Computed values

bare Cu(111) versus amorphous SiO2 with 4.1 OH per nm², initial uptake of Hf(NO3)4 after the inhibitor aniline (100 Pa; a full layer wherever it stays), precursor at 10 Pa by transition-state theory on r²SCAN+rVV10 (no better than guessing on published processes) (remark: this method missed its lab check on sticking probabilities; first steps on ideal surfaces, not a film's selectivity; one patch of a glass that a learned potential made; the limits are for a further step that takes 1 s or no time; the slab has a lower form; this approach missed its lab check on selectivity; uptake on Cu(111) is rough) → lower estimate of log10 of the relative uptake rate, Cu(111) vs. SiO2, at T = 150 °C -18.8, lower estimate of log10 of the relative uptake rate, Cu(111) vs. SiO2, at T = 250 °C -16.0, orders of magnitude by which uptake on Cu(111) is faster than on SiO2 at 150 °C, upper limit -15.3, orders of magnitude by which uptake on Cu(111) is faster than on SiO2 at 250 °C, upper limit -12.1